First-principles data

ωB97M-V//ωB97X-D3(BJ) run on gas-phase ion-pair formation e⁻ + Si(CH2Ph)Cl3 → Si(CH2Ph)Cl2⁺ (rearranged) + Cl⁻ + e⁻ (remark: not checked against measurements) finished: reaction threshold energy from thermochemistry at 0 K = 7.91 eV
B2GP-PLYP-D3(BJ)//ωB97X-D3(BJ) run on gas-phase ion-pair formation e⁻ + Si(vinyl)4 → Si(vinyl)3⁺ + C2H3⁻ + e⁻ (remark: not checked against measurements) finished: reaction threshold energy from thermochemistry at 0 K = 9.43 eV
PBE0-D3(BJ)//ωB97X-D3(BJ) run on gas-phase dissociative ionization e⁻ + Si(CH2Ph)F3 → Si(CH2Ph)F2 + F⁺ + 2 e⁻ (remark: not checked against measurements) finished: reaction threshold energy from thermochemistry at 0 K = 24.16 eV
r²SCAN-D4//ωB97X-D3(BJ) run on dissociative electron attachment to gas-phase GeHFCl2 yielding F⁻ and GeHCl2 (remark: not checked against measurements) finished: reaction threshold energy from thermochemistry at 0 K = 1.90 eV